Computed values

trigonal MoW2 (P-3m1); DFT-PBE; density of states within about 0.2 eV of the Fermi energy: 0.509 states/eV per atom; average Fermi velocity: 7.560 10⁵ m/s
rhombohedral Pb3GeSi6 (R3m), in the Sn3GeSi6 lattice; DFT-PBEsol; density of states within about 0.2 eV of the Fermi energy: 0.148 states/eV per atom
fcc Ir (Fm-3m); DFT-PBE; density of states within about 0.2 eV of the Fermi energy: 0.966 states/eV per atom; average Fermi velocity: 7.551 10⁵ m/s; Voigt–Reuss–Hill shear modulus: 219.4 GPa; Hill Young's modulus E_H: 544.4 GPa; single-crystal elastic constant C11: 584.5 GPa; single-crystal elastic constant C12: 232.2 GPa; vs observed: shear modulus = 214 GPa, Young's modulus = 524 GPa (bulk value), C11 = 580 GPa (fcc, 298 K), C12 = 242 GPa (single crystal, 300 K)
rhombohedral Al2RuBiO6 (R3); DFT-PBE; density of states within about 0.2 eV of the Fermi energy: 0.448 states/eV per atom; spin polarization around the Fermi energy: -97.73 %; largest local spin magnetic moment μ_spin: 0.573 Bohr magnetons
trigonal NbSiC2 (P3m1); LDA (VWN); density of states within about 0.2 eV of the Fermi energy: 0.393 states/eV per atom
VSn2S2Se4 (Cm), +0.75% biaxial strain in the (001) plane; DFT (LDA); density of states within about 0.2 eV of the Fermi energy: 0.582 states/eV per atom; spin polarization around the Fermi energy: 50.81 %; largest local spin magnetic moment μ_spin: 0.862 Bohr magnetons
FeB-type TiSi (Pnma), +3% biaxial strain in the (100) plane, other dimensions held; DFT-PBEsol; density of states within about 0.2 eV of the Fermi energy: 0.329 states/eV per atom; strain-induced change in total energy: 28.20 meV per atom; mean in-plane normal stress in the tension-positive convention: 10.02 GPa
rhombohedral BiZn2Br (R-3m); rSCAN; density of states within about 0.2 eV of the Fermi energy: 0.275 states/eV per atom; average Fermi velocity: 8.475 10⁵ m/s
orthorhombic AlTa (Cmmm); WC; density of states within about 0.2 eV of the Fermi energy: 0.361 states/eV per atom; average Fermi velocity: 5.668 10⁵ m/s
NiTi (P21/m); DFT-PBE; density of states within about 0.2 eV of the Fermi energy: 0.713 states/eV per atom; average Fermi velocity: 2.029 10⁵ m/s
BaLaFe2O6 (Fm-3m); DFT-PBE; density of states within about 0.2 eV of the Fermi energy: 0.326 states/eV per atom; spin polarization around the Fermi energy: -43.36 %; largest local spin magnetic moment μ_spin: 2.674 Bohr magnetons
tetragonal RhAl2 (P4/mmm), +2.25% shear, axes [100] and [001]; RPBE; density of states within about 0.2 eV of the Fermi energy: 0.432 states/eV per atom; average Fermi velocity: 7.076 10⁵ m/s; strain-induced change in total energy: 1.358 meV per atom; shear stress: 1.173 GPa
double perovskite FeCrLa2O6 (R-3), under uniaxial strain of -2% in the [0001] direction; DFT-PBE (remark: not the ground state); density of states within about 0.2 eV of the Fermi energy: 0.619 states/eV per atom; spin polarization around the Fermi energy: 13.80 %; largest local spin magnetic moment μ_spin: 3.825 Bohr magnetons; strain-induced change in total energy: 3.248 meV per atom; uniaxial stress σ (positive in tension): -4.037 GPa
tetragonal Zn3Mn2Li3 (P4mm); DFT-PBE; density of states within about 0.2 eV of the Fermi energy: 0.627 states/eV per atom; spin polarization around the Fermi energy: -42.21 %; largest local spin magnetic moment μ_spin: 3.699 Bohr magnetons
cubic palladium (Fm-3m); DFT-PBE; density of states within about 0.2 eV of the Fermi energy: 2.245 states/eV per atom; average Fermi velocity: 2.747 10⁵ m/s
trigonal CoRh (P3m1), +2.4% isotropic strain within the (0001) plane; rSCAN; density of states within about 0.2 eV of the Fermi energy: 1.124 states/eV per atom; average Fermi velocity: 3.195 10⁵ m/s; spin polarization around the Fermi energy: -23.80 %; largest local spin magnetic moment μ_spin: 2.068 Bohr magnetons
Cd4SeS3 (Pm-3m); PBE+SOC (remark: doubtful); density of states within about 0.2 eV of the Fermi energy: 0.052 states/eV per atom
tetragonal Nb2PbBaO6 (P4/mmm); DFT-PBE; density of states within about 0.2 eV of the Fermi energy: 0.297 states/eV per atom; Voigt–Reuss–Hill shear modulus: 63.24 GPa; Hill Young's modulus E_H: 169.1 GPa; single-crystal elastic constant C11: 255.3 GPa; single-crystal elastic constant C12: 152.8 GPa; single-crystal elastic constant C13: 111.2 GPa
orthorhombic AlNi2As (Pmc2_1), +1% isotropic strain within the (100) plane; DFT-PBE; density of states within about 0.2 eV of the Fermi energy: 0.358 states/eV per atom
FeSe, sheet, +1% biaxial strain in its plane; DFT (LDA) (remark: doubtful); density of states within about 0.2 eV of the Fermi energy: 0.664 states/eV per atom; strain-induced change in total energy: 2.002 meV per atom; mean in-plane 2D stress (positive = tensile): 0.873 N/m
hexagonal Ru6Ge2Si (P-6), -0.5% isotropic strain within the (0001) plane; DFT (LDA); density of states within about 0.2 eV of the Fermi energy: 0.812 states/eV per atom; strain-induced change in total energy: 0.960 meV per atom; mean in-plane normal stress in the tension-positive convention: -2.226 GPa
monoclinic SnCuAg2 (P2_1/m), -1.5% isotropic strain within the (010) plane; DFT-PBEsol; density of states within about 0.2 eV of the Fermi energy: 0.248 states/eV per atom; strain-induced change in total energy: 3.509 meV per atom; mean in-plane normal stress in the tension-positive convention: -2.106 GPa
beta-strontium disilicide (I4_1/amd), -3% isotropic strain within the (110) plane; DFT-PBE; density of states within about 0.2 eV of the Fermi energy: 0.299 states/eV per atom; strain-induced change in total energy: 19.29 meV per atom; mean in-plane normal stress in the tension-positive convention: -4.742 GPa
trigonal HfWS2Se2 (P3m1); SCAN; density of states within about 0.2 eV of the Fermi energy: 0.112 states/eV per atom
orthorhombic Fe2ReYSi2 (Cmmm); optB88-vdW; density of states within about 0.2 eV of the Fermi energy: 0.882 states/eV per atom; spin polarization around the Fermi energy: -28.22 %; largest local spin magnetic moment μ_spin: 1.501 Bohr magnetons
α-tin, +0.5% isotropic strain within the (001) plane; DFT (LDA); density of states within about 0.2 eV of the Fermi energy: 0.081 states/eV per atom
hexagonal MoHfN2 (P-6m2); LDA (VWN); density of states within about 0.2 eV of the Fermi energy: 0.278 states/eV per atom; average Fermi velocity: 2.397 10⁵ m/s
fcc cadmium; RPBE; density of states within about 0.2 eV of the Fermi energy: 0.368 states/eV per atom; Voigt–Reuss–Hill shear modulus: 16.95 GPa; Hill Young's modulus E_H: 46.31 GPa; single-crystal elastic constant C11: 89.19 GPa; single-crystal elastic constant C12: 42.11 GPa; single-crystal elastic constant C44: 13.57 GPa; vs observed: Cd (P63/mmc): shear modulus = 24.1 GPa, Young's modulus = 49.9 GPa (isotropic)
tetragonal Pb2Hf3Ca3C2 (P-4m2), in the Ca3Hf3Sn2C2 lattice; WC; density of states within about 0.2 eV of the Fermi energy: 0.538 states/eV per atom
orthorhombic nickel germanide, +2% isotropic strain within the (001) plane; DFT-PBE; density of states within about 0.2 eV of the Fermi energy: 0.280 states/eV per atom
HfZr2Ti2N5 (R-3m), -1.6% biaxial strain in the (0001) plane; DFT-PBEsol; density of states within about 0.2 eV of the Fermi energy: 0.370 states/eV per atom; strain-induced change in total energy: 8.956 meV per atom; mean in-plane normal stress in the tension-positive convention: -8.270 GPa
rhombohedral ZrHfC2 (R-3m), +0.8% isotropic strain within the (11-20) plane; DFT-PBEsol; density of states within about 0.2 eV of the Fermi energy: 0.151 states/eV per atom; average Fermi velocity: 5.883 10⁵ m/s; strain-induced change in total energy: 2.593 meV per atom; mean in-plane normal stress in the tension-positive convention: 4.227 GPa